Computed values

orthorhombic Zr3S4 (Cmmm), (100) plane strained biaxially by -1.5% by DFT-PBE -> maximum first-shell bond length around zirconium 2.660 Å, (100) out-of-plane strain 1.503 %
orthorhombic Sc2Fe3Ge5 (Ibam) by DFT-PBE -> enthalpy of formation -0.4 eV per atom